CoNi4GeTe2 (space group R-3m) was studied in r2SCAN meta-GGA, where its ΔEf equals -0.14 eV atom⁻¹.